Calculated properties

Calculations on MoO2Cl2 adsorbed on a full inhibitor layer of (dimethylamino)dimethyl(octyl)silane (bound by SiMe2(nOct)(NMe2) + H* → SiC10H23* + C2H7N; 2.7 per nm²), less one molecule per cell, on a-Al2O3 slab with 7.2 surface OH per nm² (1.11 nm² cell) with transition-state theory on HSE06-D3(BJ)//r2SCAN+rVV10 (remark: not checked against measurements; it binds more strongly between the inhibitors; one patch of a glass that a learned potential made; rates may be too high at low temperature; the slab has a lower form; with estimated vibrations) yield a log10 of the rate constant of molecular desorption in s⁻¹ (250 °C) of 11.6 and a log10 of the rate constant of molecular desorption in s⁻¹ (400 °C) of 12.7.
Calculations on bis(cyclopentadienyl)ruthenium adsorbed on Si0.5Ge0.5(100)(2×1) at 1 ML H coverage (one H on each dimer atom) (1.22 nm² cell, gas at 10 Pa) with transition-state theory on HSE06-D3(BJ)//r2SCAN+rVV10 (remark: not checked against measurements; one random arrangement of the alloy) yield a log10 of the equilibrium fractional coverage by the intact molecule, ignoring reactions (250 °C) of -6.3.
With r2SCAN+rVV10, we obtain for the reaction C4H9S* → C4H8 + S* + H* at a full inhibitor layer of butanethiol (bound by BuSH + OH* → C4H9S* + H2O; 3.8 per nm²) on (-111) facet of monoclinic HfO2 bearing 2.3 terminal and 2.3 bridging hydroxyl (OH) groups per square nanometer (1.31 nm² cell) a H-O distance at the transition state (a bond that the reaction forms) of 1.21 Å, a S-C distance at the transition state (a bond that the reaction breaks) of 2.63 Å, a C-H distance at the transition state (a bond that the reaction breaks) of 1.45 Å and a lower bound on the transition state's imaginary frequency of 1195 cm-1.
With r2SCAN+rVV10, we obtain for the reaction MoO2Cl2 → MoO2Cl* + Cl* at a full inhibitor layer of aniline (bound by aniline → C6H6N* + ½ H2; 3.3 per nm²), less one molecule per cell, on clean (10-10) surface of ruthenium (0.92 nm² cell) (remark: not checked against measurements; r2SCAN+rVV10's magnetism here may be an artefact) a reaction energy (from the separated reactants to the adsorbed products) of -2.07 eV.
With transition-state theory on optB88-vdW//r2SCAN+rVV10, we obtain for trimethylgallium adsorbed on a full inhibitor layer of butanethiol (bound by BuSH → C4H9S* + ½ H2; 5.6 per nm²), less one molecule per cell, on clean TiN(100) surface (1.78 nm² cell) (remark: not checked against measurements; the reference layer relaxed to a lower form; with estimated vibrations) a log10 of the rate constant of molecular desorption in s⁻¹ (150 °C) of 11.0, a log10 of the rate constant of molecular desorption in s⁻¹ (250 °C) of 12.0 and a log10 of the rate constant of molecular desorption in s⁻¹ (350 °C) of 12.7.
Calculations on the initial uptake of bis(ethylbenzene)molybdenum with no inhibitor on bare Mo(110) surface versus the bare amorphous HfO2 surface (precursor at 10 Pa) with transition-state theory on optB88-vdW//r2SCAN+rVV10 (no better than guessing on published processes) (remark: r2SCAN+rVV10 missed its lab check on sticking probabilities; first steps on ideal surfaces, not a film's selectivity; one patch of a glass that a learned potential made; the limits are for a further step that takes 1 s or no time; this approach missed its lab check on selectivity; uptake on Mo(110) may be too high; uptake on bare HfO2 is rough) yield a lower limit of log10 of the uptake rate on Mo(110) over that on bare HfO2 (150 °C) of 0.0 and a upper limit of log10 of the uptake rate on Mo(110) over that on bare HfO2 (150 °C) of 8.1.
Calculations on the reaction O-H* + Ru(tmm)(CO)3 → O-Ru(CO)3(tmm·H)* (Ru(tmm)(CO)3 = tricarbonyl(trimethylenemethane)ruthenium) at a full inhibitor layer of phenylphosphonic acid (bound by PhPO3H2 + OH* → PC6H6O3* + H2O; 3.4 per nm²), less one molecule per cell, on amorphous SiO2 with 4.1 OH per nm² (1.45 nm² cell, gas at 10 Pa) with transition-state theory on optB88-vdW//r2SCAN+rVV10 (remark: not checked against measurements; one patch of a glass that a learned potential made; the slab has a lower form; with estimated vibrations) yield a log10 of the rate constant of the reaction from the adsorbed state in s⁻¹ (250 °C) of -2.1.
With r2SCAN+rVV10, we obtain for the reaction [C4H9S]* + Mo(PhEt)2 → [C4H9S]Mo(PhEt)* + PhEt (Mo(PhEt)2 = bis(ethylbenzene)molybdenum) at a full inhibitor layer of butanethiol (bound by BuSH → C4H9S* + ½ H2; 6.1 per nm²), less one molecule per cell, on bare W(110) (1.48 nm² cell) (remark: not checked against measurements; from a constrained structure, not a true saddle; the reference layer relaxed to a lower form) an activation barrier (from the adsorbed state) of 5.48 eV.
Calculations on the reaction N-H* + Hf(NMe2)4 → N-Hf(NMe2)3* + HNMe2 (Hf(NMe2)4 = tetrakis(dimethylamido)hafnium) at a full inhibitor layer of benzoic acid (bound by PhCOOH + NH2* → C7H5O2* + NH3; 4.3 per nm²), less one molecule per cell, on a-Si3N4 with 4.3 NH2/nm² and 4.3 NH/nm² (1.16 nm² cell, gas at 10 Pa) with transition-state theory on rev-vdW-DF2//r2SCAN+rVV10 (remark: not checked against measurements; a higher saddle may lie on the way; its edge-sharing tetrahedra may be unusually reactive; one patch of a glass that a learned potential made; the slab has a lower form; with estimated vibrations) yield a Arrhenius activation energy of the reaction from the adsorbed state (250 °C) of 3.97 eV, a log10 of the rate constant of the reaction from the adsorbed state in s⁻¹ (250 °C) of -29.7, a log10 of the reverse rate constant in s⁻¹ (250 °C) of 8.4 and a log10 of the reaction probability per collision (250 °C) of -43.6.
Calculations on the reaction MoF6 → MoF5* + F* at a full inhibitor layer of aniline (bound by aniline → C6H6N* + ½ H2; 2.6 per nm²) on clean (110) surface of molybdenum (1.54 nm² cell) with optB88-vdW//r2SCAN+rVV10 (remark: not checked against measurements; the inhibitors move aside, over an unknown barrier) yield a transition-state energy (relative to the separated reactants) of -0.53 eV, a shift of the transition-state energy by the inhibitor (inhibited less uninhibited surface, each at its best site) of 2.22 eV and a reaction energy (from the separated reactants to the adsorbed products) of -1.53 eV.
With r2SCAN+rVV10, we obtain for the reaction Ru(acac)3 → C15H20O6Ru* + H* (by C-H scission; Ru(acac)3 = tris(acetylacetonato)ruthenium) on bare Cu(111) (1.48 nm² cell) a Bader charge of the reacting C atom at the transition state of -0.12 e and a Bader charge of the reacting H atom at the transition state of -0.11 e.
With transition-state theory on r2SCAN+rVV10, we obtain for the reaction Ru(tmm)(CO)3 → RuC7H6O3* (in which the surface's O-H bond parts; Ru(tmm)(CO)3 = tricarbonyl(trimethylenemethane)ruthenium) on hydroxylated hexagonal La2O3(0001), with 10.0 OH per nm² (1.20 nm² cell, gas at 10 Pa) (remark: this method missed its lab check on sticking probabilities; includes a rearrangement of the surface; the product can fall back, so it assumes a further step that takes 1 s; the slab has a lower form; the surface has many forms, and lower ones may exist) a log10 of the net rate per site in s⁻¹, ignoring competing reactions (150 °C) of -0.5, a log10 of the net rate per site in s⁻¹, ignoring competing reactions (250 °C) of -3.3, a log10 of the net rate per site in s⁻¹, ignoring competing reactions (350 °C) of -5.2 and a log10 of the net rate per site in s⁻¹, ignoring competing reactions (450 °C) of -6.5.
With transition-state theory on rev-vdW-DF2//r2SCAN+rVV10, we obtain for the reaction [C4H10O3P]* + Ru(tmm)(CO)3 → [C4H10O3P]Ru(tmm)(CO)2* + CO (Ru(tmm)(CO)3 = tricarbonyl(trimethylenemethane)ruthenium) at a full inhibitor layer of butylphosphonic acid (bound by BuPO3H2 → PC4H10O3* + H*; 2.8 per nm²) on wurtzite CoO(0001) with 5.7 bridging OH per nm² (a model of cobalt's native oxide) (1.40 nm² cell, gas at 10 Pa) (remark: not checked against measurements; an unconfirmed saddle; this method nearly closes the oxide's gap; with estimated vibrations) a log10 of the net rate per site in s⁻¹, ignoring competing reactions (150 °C) of -17.0, a log10 of the net rate per site in s⁻¹, ignoring competing reactions (250 °C) of -13.9 and a log10 of the net rate per site in s⁻¹, ignoring competing reactions (350 °C) of -11.7.
Calculations on the reaction Ru(tmm)(CO)3 → Ru(tmm)(CO)2* + CO* (Ru(tmm)(CO)3 = tricarbonyl(trimethylenemethane)ruthenium) at a full inhibitor layer of 3-hexyne (bound by hexyne → C6H9* + ½ H2; 3.0 per nm²) on clean (111) surface of platinum (1.67 nm² cell) with rev-vdW-DF2//r2SCAN+rVV10 (remark: not checked against measurements; a surface atom is drawn up, over an unknown barrier; the inhibitors move aside, over an unknown barrier) yield a reaction energy (from the separated reactants to the adsorbed products) of 1.41 eV.
Calculations on the reaction C4H9S* → C4H9* + S* at a full inhibitor layer of butanethiol (bound by BuSH → C4H9S* + H*; 4.4 per nm²) on bare NiSi(010) surface, indexed in Pnma with b as the shortest axis (1.13 nm² cell) with transition-state theory on optB88-vdW//r2SCAN+rVV10 (remark: r2SCAN+rVV10 missed its lab check on layers' densities and losses; a lower path may exist; the slab has a lower form; with estimated vibrations) yield a Arrhenius activation energy of the forward reaction (250 °C) of 0.42 eV, a log10 of the rate constant of the forward reaction in s⁻¹ (250 °C) of 9.5 and a log10 of the forward rate per site in s⁻¹, ignoring the reverse reaction (250 °C) of 9.5.
Calculations on the reaction O-H* + Ru(EtCp)2 → O-Ru(EtCp)* + EtCpH (Ru(EtCp)2 = bis(ethylcyclopentadienyl)ruthenium) at a full inhibitor layer of aniline (bound by aniline + OH* → C6H6N* + H2O; 2.7 per nm²), less one molecule per cell, on model native oxide of Mo: a-MoO3, 4.1 OH nm⁻² (1.46 nm² cell, gas at 10 Pa) with transition-state theory on HSE06-D3(BJ)//r2SCAN+rVV10 (remark: not checked against measurements; an unconfirmed saddle; one patch of a glass that a learned potential made; with estimated vibrations) yield a log10 of the net rate per site in s⁻¹, ignoring competing reactions (150 °C) of -13.0, a log10 of the net rate per site in s⁻¹, ignoring competing reactions (250 °C) of -9.6 and a log10 of the net rate per site in s⁻¹, ignoring competing reactions (350 °C) of -7.4.
Calculations on the reaction Si-H* + HfCl4 → Si-HfCl3* + HCl on Si(100)-(2×1):NH2,H (one pair per dimer, NH2 confined to one side of the dimer row) (1.18 nm² cell, gas at 10 Pa) with transition-state theory on rev-vdW-DF2//r2SCAN+rVV10 (remark: this method missed its lab check on sticking probabilities; with estimated vibrations) yield a log10 of the rate constant of the reaction from the adsorbed state in s⁻¹ (250 °C) of -4.7.
With transition-state theory on optB88-vdW//r2SCAN+rVV10, we obtain for the reaction [C4H9S]* + MoO2Cl2 → Cl* + [C4H9S]MoO2Cl at a full inhibitor layer of butanethiol (bound by BuSH → C4H9S* + ½ H2; 6.5 per nm²) on bare NiAl(110) (0.92 nm² cell, gas at 10 Pa) (remark: not checked against measurements; a lower path may exist; an inhibitor lifts off the surface, over an unknown barrier; from a constrained structure, not a true saddle; includes a rearrangement of the surface; the top may be a constrained point on the way into the layer; with estimated vibrations) a log10 of the rate constant of the reaction from the adsorbed state in s⁻¹ (400 °C) of -0.1 and a log10 of the reaction probability per collision (400 °C) of -12.5.